| Compound | Method | Remark | Ead, free-atom reference (negative for exothermic adsorption) [eV] |
|---|---|---|---|
| a single Rh adatom on Os(0001) | r²SCAN+rVV10 | this method missed its lab check on metal adatoms | -5.349 |
| single Al adatom on bare CoSi2(111), ending in a Si-Co-Si trilayer | RPBE | the same calculation in r2SCAN+rVV10 missed its lab check on metal adatoms | -3.814 |
| a single In adatom on θ-TaN(0001), with a full layer of NH in the places of the next N | RPBE | the same calculation in r2SCAN+rVV10 missed its lab check on metal adatoms; an idealized termination | -1.174 |
| single silicon atom on the (211) face of tungsten | DFT (PBEsol) | not checked against measurements | -6.610 |
| a single Ni adatom on monolayer h-BN | DFT (PBEsol) | the same calculation in r2SCAN+rVV10 missed its lab check on metal adatoms | -1.527 |
| single hafnium atom on the (100) face of nickel | RPBE | the same calculation in r2SCAN+rVV10 missed its lab check on metal adatoms | -6.217 |
| adsorbed Al monomer on Cu(110) stretched biaxially by 1.5% | DFT (PBEsol) | the same calculation in r2SCAN+rVV10 missed its lab check on metal adatoms | -4.162 |
| single In adatom on the uncovered anatase TiO2(101) surface | HSE06+D3(BJ)//r²SCAN+rVV10 | the same calculation in r2SCAN+rVV10 missed its lab check on metal adatoms; the program warned about an electronic state | -2.246 |
| adsorbed Ni monomer on Co(0001) stretched biaxially by 1.5% | RPBE | the same calculation in r2SCAN+rVV10 missed its lab check on metal adatoms | -3.297 |
| a single Pb adatom on Si(100)-(2×1), with one H on each dimer atom | rev-vdW-DF2 | the same calculation in r2SCAN+rVV10 missed its lab check on metal adatoms | -2.001 |
| a single Pt adatom on Ag(111) under 1.5% of biaxial compression | RPBE | the same calculation in r2SCAN+rVV10 missed its lab check on metal adatoms | -3.145 |
| single W adatom on single-layer WS2 with its in-plane lattice constant expanded by 1.5% in both directions | HSE06+D3(BJ)//r²SCAN+rVV10 | the same calculation in r2SCAN+rVV10 missed its lab check on metal adatoms; the adatom is metastable, as it's lower once it enters or rearranges the surface | -1.630 |
| single Co adatom on a MoSe2 monolayer | r²SCAN+rVV10 | this method missed its lab check on metal adatoms | -1.994 |
| a single Re adatom on bare α-Al2O3(0001) | HSE06+D3(BJ)//r²SCAN+rVV10 | the same calculation in r2SCAN+rVV10 missed its lab check on metal adatoms | -1.561 |
| a single Ir adatom on Pt(111) | r²SCAN+rVV10 | this method missed its lab check on metal adatoms; the program warned about an electronic state | -5.038 |
| single gold atom on the (211) face of molybdenum | r²SCAN+rVV10 | this method missed its lab check on metal adatoms; the slab's magnetism may be an artefact | -4.504 |
| adsorbed Ag monomer on Ir(111) stretched biaxially by 1.5% | RPBE | the same calculation in r2SCAN+rVV10 missed its lab check on metal adatoms | -2.094 |
| isolated Ni adatom on the bare InP(110) surface | HSE06+D3(BJ)//r²SCAN+rVV10 | the same calculation in r2SCAN+rVV10 missed its lab check on metal adatoms; the adatom is metastable, as it's lower once it enters or rearranges the surface; it lies within the top layers, so is no ordinary adatom | -2.760 |
| single sodium adatom supported on monolayer PtS2 in the 1T phase | r²SCAN+rVV10 | this method missed its lab check on metal adatoms; may depend on the cell and k-mesh | -1.943 |
| In₁ on bare wurtzite ZnO(10-10) | HSE06+D3(BJ)//r²SCAN+rVV10 | the same calculation in r2SCAN+rVV10 missed its lab check on metal adatoms; the program warned about an electronic state | -2.031 |
| single Sb adatom on a MoTe2 monolayer | HSE06+D3(BJ)//r²SCAN+rVV10 | not checked against measurements | -0.683 |
| isolated Ag(ads) on biaxially strained Au(111) (ε = −1.5%, compressive) | r²SCAN+rVV10 | this method missed its lab check on metal adatoms | -2.457 |
| single germanium atom on the (100) face of rhodium | r²SCAN+rVV10 | not checked against measurements; the program warned about an electronic state | -6.158 |
| isolated Os adatom on monolayer-H-covered diamond(111), one H bonded to each top C atom | DFT (PBEsol) | the same calculation in r2SCAN+rVV10 missed its lab check on metal adatoms; the adatom is metastable, as it's lower once it enters or rearranges the surface; it has partly or wholly broken a bond of the surface | -1.985 |
| isolated Ni(ads) on biaxially strained Al(111) (ε = −3%, compressive) | DFT (PBEsol) | the same calculation in r2SCAN+rVV10 missed its lab check on metal adatoms | -4.535 |
| one Zn adatom on the H-saturated 4H-SiC(0001) surface, a single H on each topmost Si atom | rev-vdW-DF2 | the same calculation in r2SCAN+rVV10 missed its lab check on metal adatoms | -0.098 |
| single tantalum adatom supported on monolayer HfS2 in the 1T phase | HSE06+D3(BJ)//r²SCAN+rVV10 | the same calculation in r2SCAN+rVV10 missed its lab check on metal adatoms | -5.201 |
| single hafnium atom on the (0001) face of magnesium | DFT (PBEsol) | the same calculation in r2SCAN+rVV10 missed its lab check on metal adatoms; a lower site may have been missed; the adatom is partly embedded, or the surface buckles under it | -2.960 |
| single chromium atom on the (0001) face of ruthenium | r²SCAN+rVV10 | this method missed its lab check on metal adatoms; functionals disagree on its spin | -3.201 |
| isolated Nb adatom on the bare NiAl(110) surface | RPBE | the same calculation in r2SCAN+rVV10 missed its lab check on metal adatoms | -3.922 |
| isolated Si adatom on the bare MgO(100) surface | DFT (PBEsol) | not checked against measurements | -2.202 |
| single tungsten adatom on Ta(110) whose surface layer is a quarter Ni | r²SCAN+rVV10 | this method missed its lab check on metal adatoms; the adatom is metastable, as it's lower once it enters or rearranges the surface; the slab's magnetism may be an artefact; the added element's arrangement is assumed | -6.612 |